Task: estimate the r2SCAN result for SrRh3Al2 (P6/mmm).
Answer: volume 17.6 Å³/atom

Task: estimate the r2SCAN result for NiAs-type titanium monosulfide.
Answer: real part of the relative permittivity at 633 nm -4.0 and ε$_2$ at 633 nm 18

Task: estimate the r2SCAN result for OsGe2 (C2/m).
Answer: reflectivity for light of wavelength 450 nm 49 %, reflectivity for light of wavelength 550 nm 47 %, reflectivity for light of wavelength 633 nm 44 % and reflectivity for light of wavelength 650 nm 44 %

Q: What does r²SCAN+rVV10 give for C$_{20}$H$_{26}$N$_4$NiO$_8$ (P-1, triclinic)?
A: The electron effective mass is 7.20 m_0.

Task: estimate the r²SCAN+rVV10 result for Pd$_2$Sr$_3$Sb$_4$ (C2/m, monoclinic).
Answer: ħω_p (intraband, unscreened) 2.88 eV, minimum principal-axis bare plasma energy ħω_p,min 2.01 eV, energy of the lowest plasmon mode 12.94 eV, negative of the ratio of the real to the imaginary part of the permittivity at 633 nm 0.12, percentage of solar radiation absorbed by an opaque slab 53 % and daylight transmission at 10 nm thickness 38 %

Q: What does r2SCAN give for CuIrNi$_2$ (Pmm2, orthorhombic)?
A: The DOS at E$_F$ with SOC is 1.07 per eV per atom and the cohesive energy including spin-orbit coupling is 4.81 eV atom⁻¹.

Task: estimate the r2SCAN result for Zr$_2$HfC$_3$ (P-3m1, trigonal) (remark: metallic, and in good metals electrons carry most of the heat).
Answer: κ$_e$ (Wiedemann–Franz, 300 K) 45 W/mK, bulk modulus divided by modulus of rigidity 1.32, longitudinal elastic wave velocity (v$_l$) 7.45 km s⁻¹, sound velocity v$_T$ (shear mode) 4.58 km s⁻¹, average acoustic velocity 5.05 km s⁻¹, Debye temperature 642 K and minimum lattice thermal conductivity κ$_{min}$ 1.7 W/mK

Task: estimate the r2SCAN result for Y4CuTe (Pnma).
Answer: Y 4d projected DOS at the Fermi level (states/eV per Y atom) 0.86, Cu 3d projected DOS at the Fermi level (states/eV per Cu atom) 0.075, Te 5s projected DOS at the Fermi level (states/eV per Te atom) 0.010 and Te 5p projected DOS at the Fermi level (states/eV per Te atom) 0.053